Within r²SCAN, monoclinic Cu2 Na2 Se4 Th1 (C2/m) is found to have an electrons per atom (filled shells, Cu 3d) of 9.8, a band centre from the valence band top (filled shells, Cu 3d) of -2.09 eV, an electrons per atom (filled shells, Th 6d) of 2.4, an electrons per atom (filled shells, Th 5f) of 0.7, a band centre from the valence band top (filled shells, Th 5f) of -1.92 eV and an electrons per atom (filled shells, Se 4p) of 4.8. Within r²SCAN, monoclinic Cu2 Ga1 Y2 (C2/c) is found to have an electrons per atom (filled shells, Ga 4p) of 2.8 and a band centre from the Fermi level (filled shells, Ga 4p) of -2.30 eV. YSc14Zr (P4/mmm) was studied in r²SCAN, where its electrons per atom (filled shells, Y 4d) equals 2.5, its band centre from the Fermi level (filled shells, Y 4d) equals -1.01 eV, its electrons per atom (filled shells, Sc 3d) equals 1.8, its band centre from the Fermi level (filled shells, Sc 3d) equals -0.85 eV, its electrons per atom (filled shells, Zr 4d) equals 3.3 and its band centre from the Fermi level (filled shells, Zr 4d) equals -0.93 eV. rhombohedral As3 In1 (R-3m) was studied in r²SCAN, where its electrons per atom (filled shells, In 5s) equals 1.2, its band centre from the Fermi level (filled shells, In 5s) equals -5.20 eV, its electrons per atom (filled shells, In 5p) equals 1.6, its electrons per atom (filled shells, As 4s) equals 1.7, its band centre from the Fermi level (filled shells, As 4s) equals -10.45 eV and its electrons per atom (filled shells, As 4p) equals 3.3. Within r²SCAN, VMo3Ga2C2 (P3m1) is found to have an electrons per atom (filled shells, Ga 4p) of 2.1, a band centre from the Fermi level (filled shells, Ga 4p) of -3.68 eV, an electrons per atom (filled shells, C 2p) of 3.1 and a band centre from the Fermi level (filled shells, C 2p) of -5.50 eV. orthorhombic Pd1 Zn3 Zr2 (Fmmm) was studied in r²SCAN, where its electrons per atom (filled shells, Zr 4d) equals 3.5, its band centre from the Fermi level (filled shells, Zr 4d) equals -2.07 eV, its electrons per atom (filled shells, Pd 4d) equals 9.3, its band centre from the Fermi level (filled shells, Pd 4d) equals -3.52 eV, its electrons per atom (filled shells, Zn 3d) equals 9.9 and its band centre from the Fermi level (filled shells, Zn 3d) equals -7.49 eV. rhombohedral Bi1 Cs1 Li6 O6 (R-3m) was studied in r²SCAN, where its electrons per atom (filled shells, Cs 5p) equals 5.9, its band centre from the valence band top (filled shells, Cs 5p) equals -7.03 eV, its electrons per atom (filled shells, Bi 6s) equals 1.0, its band centre from the valence band top (filled shells, Bi 6s) equals -8.21 eV, its electrons per atom (filled shells, Bi 6p) equals 1.2 and its band centre from the valence band top (filled shells, Bi 6p) equals -3.28 eV. monoclinic As1 Ba1 Bi1 Pd2 (P21/m) was studied in r²SCAN, where its electrons per atom (filled shells, Bi 6p) equals 3.7, its band centre from the Fermi level (filled shells, Bi 6p) equals -2.81 eV, its electrons per atom (filled shells, As 4s) equals 1.8, its band centre from the Fermi level (filled shells, As 4s) equals -10.87 eV, its electrons per atom (filled shells, As 4p) equals 3.8 and its band centre from the Fermi level (filled shells, As 4p) equals -3.09 eV.